Computed values

compound & space group & theory & remark & result \\
\hline
Al2Au2AgSr & P-3m1 & DFT (r2SCAN) & metallic, and in good metals electrons carry most of the heat & electronic thermal conductivity by Wiedemann Franz at 300 K 72 W/(m K); bulk over shear modulus 1.99; longitudinal sound speed 3.86 km/s; transverse sound speed 2.11 km/s; mean sound speed 2.36 km/s; Debye temperature 254 K; minimum lattice thermal conductivity 0.59 W/(m K) \\
Pt2PaAcGe2 & P-3m1 & DFT (r2SCAN) & - & permittivity at 633 nm (ε1) 4.4; permittivity at 633 nm (ε2) 21 \\
C4H4BrCuO4PS & P21/c & r²SCAN+rVV10 shifted to the HSE06 gap & - & refractive index at long wavelengths 1.80; electronic permittivity 3.25; refractive index at 589 nm 1.84; birefringence at long wavelengths 0.280; birefringence at 589 nm 0.299; Abbe number 26 \\
LaRh3Sn2 & Imma & DFT (r2SCAN) & - & states at Fermi level with spin-orbit coupling 0.18 per eV per atom \\
CaAsF5 & P2_1/c & DFT (r2SCAN) & - & electrons per atom (filled shells, As 4s) 1.6; band centre from the valence band top (filled shells, As 4s) -6.29 eV; electrons per atom (filled shells, As 4p) 1.3; band centre from the valence band top (filled shells, As 4p) -4.22 eV; electrons per atom (filled shells, F 2p) 5.6; band centre from the valence band top (filled shells, F 2p) -2.75 eV \\
KC2O2N5 & P-1 & DFT (r2SCAN) & - & mean Bader basin volume (K) 20.7 Å³; mean Bader basin volume (C) 7.6 Å³; mean Bader basin volume (O) 15.6 Å³; mean Bader basin volume (N) 12.1 Å³ \\
LaRh4As3 & P4/mmm & DFT (r2SCAN) & - & energy of formation -0.81 eV/atom \\
Sn2Y & Cmcm & DFT (r2SCAN) & - & elastic constant (C44) 43.2 GPa; elastic constant (C55) 64.6 GPa; elastic constant (C66) 40.3 GPa \\